La3UO7 (space group Cmcm) / DFT-HSE06 / maximum absolute local magnetic moment on U (atomic-sphere integration) 0.87 Bohr magnetons